Computed values

According to HSEsol+SOC, the (100) surface of Ga2BAs2Sb [Imm2] (5.8 Å film) has a theoretical smallest direct gap of 0.954 eV. According to GGA-PBEsol, a neutral arsenic vacancy defect (v_As) in Zr5Si2As [Fmmm, orthorhombic] (32-atom supercell, referenced to the pure elements) has a defect formation energy of 5.59 eV. According to GGA-PBEsol, PdNi2Zn3 [P4/mmm, tetragonal] has a lowest optical phonon at the zone centre (negative if imaginary) of 99.85 cm⁻¹. According to r²SCAN, a neutral selenium vacancy defect (v_Se) (next to 3 K, 1 Sn and 2 Zr) in K2SnZrSe4 [P2/m, monoclinic] (32-atom supercell, referenced to the pure elements) has a defect formation energy of 3.69 eV.